| Formula | Symmetry | Functional | Hole conductivity effective mass (directional harmonic mean) [mₑ] |
|---|---|---|---|
| trigonal Hf2TiO6 | P-3m1 | GGA-PBE | 0.702 |